Calculated properties

Within r2SCAN ΔSCF on r2SCAN+rVV10 geometries, an N atom (in C11H24HfN3, which has no bond to the surface; bonded to H, 2 C and Hf; donating 2 H bonds to O) of reacted HfCp(NMe2)3 (turned into C11H24HfN3 (with H from the slab, with no bond to the surface)) on fully oxygen-covered TiN(111), with the O adatoms extending the N sublattice and a third of them carrying H (adsorbate coverage of 0.62 per nm²) (remark: its lab check passed, but had no case like this; an idealized termination; other products may be lower; the hole is probably overscreened in this small cell; a charge-transfer final state, so the main line may lie higher) is found to have an E_B(N 1s) (E_F = 0, calibrated to one experimental line) of 401.54 eV, a N 1s CLS relative to the substrate component of 4.32 eV and a final-state relaxation term in BE(N 1s) − BE(substrate N 1s) of 2.06 eV. Within r2SCAN ΔSCF on r2SCAN+rVV10 geometries, a surface N atom (bonded to 4 Si; 1.9 Å below the adsorbate-free surface's top heavy atom) beside intact adsorbed Hf(NMe2)4 on clean β-Si₃N₄(10-10) surface (adsorbate coverage of 0.76 per nm²) (remark: its lab check passed, but had no case like this; at best metastable, as a reacted form is lower; a bond of the surface opens) is found to have a BE(N 1s) relative to E_vac of the surface prior to adsorption (single-line experimental calibration) of 404.12 eV, a N 1s CLS relative to the substrate component of 0.60 eV, an initial-state part of BE(N 1s) − BE(substrate N 1s) of 1.06 eV and a final-state relaxation term in BE(N 1s) − BE(substrate N 1s) of -0.46 eV.